When a C atom (in CH3Al; bonded to 3 H and Al) of reacted AlMeCl2 (split into CH3Al (on Mo) and 2 × Cl (on Mo)) on bare Mo(110) slab (0.89 nm⁻² coverage) is calculated with PBEsol ΔSCF on r2SCAN+rVV10 geometries (remark: its lab check passed, but had no case like this; other products may be lower; a charge-transfer final state, so the main line may lie higher), the C 1s binding energy (referenced to the Fermi level, calibrated to one measured line) is 283.46 eV.
We ran HSE06 ΔSCF on r2SCAN+rVV10 geometries on a C atom (in C2H6In; bonded to 3 H and In; one of 2 alike) of the adsorbed product of the step O-H* + InMe3 → O-InMe2* + CH4 on low quartz SiO₂(101̄0) with 7.6 vicinal hydroxyls per nm² (0.76 nm⁻² coverage) (remark: its lab check passed, but had no case like this; the product may have lower forms) and found that its BE(C 1s) relative to E_vac of the surface prior to adsorption (single-line experimental calibration) is 289.42 eV.
When a C atom (bonded to H and 2 C; C-C 1.37 to 1.43 Å) of intact adsorbed Ru(EtCp)2 on clean, dimerized Si₀.₅Ge₀.₅(100) with p(2x2) dimer buckling (0.82 nm⁻² coverage) is calculated with r2SCAN ΔSCF on r2SCAN+rVV10 geometries (remark: its lab check passed, but had no case like this; one random arrangement of the alloy; partly dissociated, with a bond stretched by over 18%; less sure, as electrons probably drifted into a level that the hole pulls down), the BE(C 1s) relative to E_vac of the surface prior to adsorption (single-line experimental calibration) is 289.15 eV.
When a C atom (bonded to 3 H and C; 0.6 Å above the adsorbate-free surface's top heavy atom; one of 2 alike) of intact adsorbed AlEt3 on amorphous HfO₂ bearing 6.7 fluorine atoms per square nanometer (0.84 nm⁻² coverage) is calculated with r2SCAN ΔSCF on r2SCAN+rVV10 geometries (remark: its lab check passed, but had no case like this; one small patch, and a learned potential made the glass; the surface is metastable, as it has a lower form), the BE(C 1s) relative to E_vac of the surface prior to adsorption (single-line experimental calibration) is 289.86 eV.
When a C atom (in C4H13N2Si; bonded to 3 H and N; one of 4 alike) of the adsorbed product of the step N-H* + SiH(NMe2)3 → N-SiH(NMe2)2* + HNMe2 on TiN(111), with a full layer of NH in the places of the next N (coverage 1.08 per nm²) is calculated with r2SCAN ΔSCF on r2SCAN+rVV10 geometries (remark: its lab check passed, but had no case like this; an idealized termination; the product may have lower forms; the hole is probably overscreened in this small cell), the C 1s binding energy (referenced to the Fermi level, calibrated to one measured line) is 287.01 eV.
When a C atom (bonded to 3 H and C; 2.8 Å above the adsorbate-free surface's top heavy atom; one of 2 alike) of intact adsorbed Mo(NtBu)2(NMe2)2 on Ru(0001), with a quarter layer of O in hcp hollows (2×2) (coverage 0.57 per nm²) is calculated with PBEsol ΔSCF on r2SCAN+rVV10 geometries (remark: its lab check passed, but had no case like this), the C 1s binding energy (referenced to the Fermi level, calibrated to one measured line) is 284.48 eV.
We ran HSE06 ΔSCF on r2SCAN+rVV10 geometries on a C atom (bonded to 3 H and C; one of 2 alike) of intact adsorbed AlMe2(OiPr) on 4H-SiC(0001), with one OH on each top Si atom (coverage 1.02 per nm²) (remark: its lab check passed, but had no case like this; an idealized termination) and found that its BE(C 1s) relative to E_vac of the surface prior to adsorption (single-line experimental calibration) is 289.47 eV and its binding energy offset of the carbon 1s photoemission peak from the substrate's own peak is 1.62 eV.
We ran PBEsol ΔSCF on r2SCAN+rVV10 geometries on a C atom (bonded to 2 H, C and Al; C-C 1.53 Å, C-Al 2.00 Å) of intact adsorbed AlEt3 on β-Si3N4(0001) with 6.0 OH and 6.0 NH per nm² (coverage 0.67 per nm²) (remark: its lab check passed, but had no case like this; the surface is metastable, as it has a lower form) and found that its BE(C 1s) relative to E_vac of the surface prior to adsorption (single-line experimental calibration) is 288.74 eV.
We ran RPBE ΔSCF on r2SCAN+rVV10 geometries on a C atom (in C4H12NSi; bonded to 3 H and N; one of 2 alike) of reacted SiMe2(NMe2)2 (split into C4H12NSi (on Ta), C2H5N (on Ta) and H (on Ta)) on bare Ta(110) (coverage 0.81 per nm²) (remark: its lab check passed, but had no case like this; other products may be lower) and found that its C 1s binding energy (referenced to the Fermi level, calibrated to one measured line) is 285.61 eV.
When a C atom (in a molecule with no bond to the surface; bonded to H and 2 N; C-N 1.33 to 1.34 Å) of intact adsorbed 1,2,4-triazole on hydroxylated α-Al₂O₃ (0001) facet with bridge-bonded OH at a surface concentration of 15.3/nm² (0.73 nm⁻² coverage) is calculated with HSE06 ΔSCF on r2SCAN+rVV10 geometries, the BE(C 1s) relative to E_vac of the surface prior to adsorption (single-line experimental calibration) is 291.37 eV.
When a C atom (in C8H18N2Ni; bonded to 2 N and C) of the adsorbed product of the step Si-H* + Ni(iPr-amd)2 → Si-Ni(iPr-amd)* + HiPr-amd (iPr-amd = N,N'-diisopropylacetamidinato) on Si(100)-(2×1), with one H on each dimer atom (coverage 0.85 per nm²) is calculated with HSE06 ΔSCF on r2SCAN+rVV10 geometries (remark: its lab check passed, but had no case like this; the product may have lower forms; less sure, as electrons probably drifted into a level that the hole pulls down), the BE(C 1s) relative to E_vac of the surface prior to adsorption (single-line experimental calibration) is 291.39 eV.
We ran PBEsol ΔSCF on r2SCAN geometries on a C atom (bonded to 5 Ti at 2.02 to 2.12 Å and 1 La at 2.60 Å; bonded to the added La; 2.1 Å into the electrode from the electrode's outer plane) at La on Ti's site (0.5 Å outside the electrode's outer plane) in a stack of (001)-oriented monoclinic HfO₂ between (001)-oriented Ti₃AlC electrodes (remark: atoms' shifts narrowly missed their lab check; one small model of the interface; atoms move off their sites; the stack's own moments are left out) and found that its C 1s BE (vs. E_F, calibrated to one measured line) is 282.17 eV, its C 1s XPS chemical shift from the mean line of the electrode interior in the defect-free stack is -0.18 eV, its initial-state C 1s CLS vs. the mean electrode-interior line without the defect is -0.13 eV and its C 1s BE shift due to core-hole screening, relative to the mean line inside the electrode with the defect absent is -0.05 eV.